DFT results

Crystal & Symmetry & Functional & Remark & NaLuSe2–NaLuS2 mixing energy (R-3m endmembers as reference) [meV per atom] \\
\hline
NaLuSeS & P2/m & HSEsol & doubtful: it includes the strain energy of another functional's geometry & 11.12 \\